Calculated properties

| Compound | Symmetry | System | Theory | Remark | Log10 of the equilibrium pairing constant (the pairs' concentration over the product of the lone atoms', all per host atom, in dilute solution at 100 °C) | Log10 of the equilibrium pairing constant (the pairs' concentration over the product of the lone atoms', all per host atom, in dilute solution at 400 °C) |
|---|---|---|---|---|---|---|
| Mo | Im3̄m | Cu-S complex formed by replacing two Mo atoms with one Cu and one S, 108-atom host supercell | r²SCAN | not checked against measurements; only an order of magnitude, with no vibrational entropy | 3.7 | 2.1 |